An Ir-for-In substitution in bixbyite indium oxide (space group Ia3̄) (charge +1, spin 1/2, on the In site with 6 O at a mean 2.18 Å, about Ci symmetry, nucleus: In with 6 O at 2.13 to 2.26 Å, 3.35 Å from the atom with the most spin, mean of 2 alike) was studied in r²SCAN on HSE06 geometries, where its ¹¹⁵In nuclear quadrupole coupling constant equals 148 MHz and its integrated spin magnetization in the atom's Voronoi volume equals -0.001 electrons.